Computed values

* HfTaNbN₃ in No. 156, Va_Hf× defect (site 1 of 2), 48-atom cell: HISS DOS within ~0.4 eV of EF 0.167 states/eV per atom
* CdI2, Ag substituting for Cd in a sheet, 1 in 12: HSE03 EA 6.34 eV
* ordered SrMo₀.₅W₀.₅O₄ in No. 119: rSCAN (remark: doubtful: it includes the strain energy of another functional's geometry) mixing energy relative to SrWO₄ and SrMoO₄ in the I41/amd structure 0.055 meV/atom
* Al₃B₂As₅ in No. 119, Ge_B defect, 1 in 10: r²SCAN unit-cell edge length a 3.771 Å, cell parameter along the c axis 27.20 Å, mean dopant–neighbour distance over the 4 closest atoms 2.493 Å, lattice volume change on a per-atom basis 1.929 %
* (100) MgSnP surface in No. 129, 17.5 Å film: HSE06 (remark: doubtful: it includes the strain energy of another functional's geometry) surface energy σ 0.45 J m-2
* (001) rock-salt indium(III) arsenide surface in No. 225, 11.3 Å film: HSE06 calculated band gap 0.00 eV; vs experiment: bulk InAs (F-43m): band gap 0.35 eV (300 K)
* PdNi₂ in No. 164: r²SCAN E_form 0.07 eV per atom
* (100) strontium trisulfide surface in No. 41, 10.1 Å film: HSE06 calculated lowest direct band-gap energy E_dir 2.093 eV